DFT results

Cs2CuVCl6 [P-3m1] by r2SCAN+U+rVV10 -> calculated E_gap 0.2 eV
Hf2LaNaS6 [C2/m, no. 12] by r2SCAN -> calculated E_gap 2.3 eV